Calculated properties

Formula & Method & Remark & Result \\
\hline
a-In-Ga-Zn-O (In:Ga:Zn = 1:4:1) containing an H_i defect & HISS & a learned potential made the glass; not checked against measurements; some of its traps are shallow in r2SCAN, and may ionise in a larger cell & standard deviation among samples of the (+1/-1) adiabatic transition level, each charge's most stable site 0.15 eV \\
interstitial H in amorphous In-Ga-Zn oxide (In:Ga:Zn = 5:1:3) & r2SCAN & a learned potential made the glass; not checked against measurements; the RPA puts such levels lower in energy; some of its traps are shallow in r2SCAN, and may ionise in a larger cell & standard deviation among samples of the (+1/-1) adiabatic transition level, each charge's most stable site 0.07 eV \\
oxygen vacancy (V_O) in low-density amorphous InGaZnO$_4$ (ρ = 5.24 g/cm³) & HSE06 (relaxed in HSE06) & a learned potential made the glass; not checked against measurements; the RPA puts such levels lower in energy & standard deviation among samples of the (+2/0) adiabatic transition level, each charge's most stable site 0.16 eV \\
a-In-Ga-Zn-O (In:Ga:Zn = 2:3:1) containing an H_i defect & HSE06 & a learned potential made the glass; not checked against measurements; the RPA puts such levels lower in energy; some of its traps are shallow in r2SCAN, and may ionise in a larger cell & standard deviation among samples of the (+1/-1) adiabatic transition level, each charge's most stable site 0.18 eV \\
interstitial H in amorphous In-Ga-Zn oxide (In:Ga:Zn = 2:1:1) & HSE06 & a learned potential made the glass; not checked against measurements; the RPA puts such levels lower in energy & inter-sample SD of the (+1/-1) defect transition level from each charge state's minimum-energy site (non-hydride configurations excluded at q = -1) 0.11 eV \\
a-In-Ga-Zn-O (In:Ga:Zn = 3:2:1) containing an H_i defect & r2SCAN & a learned potential made the glass; not checked against measurements; the RPA puts such levels lower in energy; some of its traps are shallow in r2SCAN, and may ionise in a larger cell & standard deviation among samples of the (+1/-1) adiabatic transition level, each charge's most stable site 0.15 eV \\
V_O defect in amorphous Ga-Zn oxide, Ga/Zn = 1/2 & HSE06 (relaxed in HSE06) & a learned potential made the glass; not checked against measurements; the RPA puts such levels lower in energy & standard deviation among samples of the (+2/0) adiabatic transition level, each charge's most stable site 0.17 eV \\
interstitial H in amorphous In-Zn oxide (In:Zn = 1:1) & HSE06 & a learned potential made the glass; not checked against measurements; the RPA puts such levels lower in energy & inter-sample SD of the (+1/-1) defect transition level from each charge state's minimum-energy site (non-hydride configurations excluded at q = -1) 0.13 eV \\
V_O defect in amorphous In-Zn oxide, In/Zn = 1/2 & HSE06 (relaxed in HSE06) & a learned potential made the glass; not checked against measurements; the RPA puts such levels lower in energy; some of its traps are shallow in r2SCAN, and may ionise in a larger cell & standard deviation among samples of the (+2/0) adiabatic transition level, each charge's most stable site 0.15 eV \\
hydrogen interstitial in a-Ga$_2$O$_3$ & HISS & a learned potential made the glass; not checked against measurements & inter-sample SD of the (+1/-1) defect transition level from each charge state's minimum-energy site (non-hydride configurations excluded at q = -1) 0.19 eV; standard deviation among samples of the (+1/-1) adiabatic transition level, each charge's most stable site 0.17 eV \\
hydrogen interstitial (H_i) in amorphous In-Ga oxide with In:Ga = 3:1 & HSE06 & a learned potential made the glass; not checked against measurements; the RPA puts such levels lower in energy; some of its traps are shallow in r2SCAN, and may ionise in a larger cell & standard deviation among samples of the (+1/-1) adiabatic transition level, each charge's most stable site 0.13 eV \\
hydrogen interstitial (H_i) in amorphous In-Zn oxide with In:Zn = 1:5 & HSE06 & a learned potential made the glass; not checked against measurements; the RPA puts such levels lower in energy & inter-sample SD of the (+1/-1) defect transition level from each charge state's minimum-energy site (non-hydride configurations excluded at q = -1) 0.19 eV \\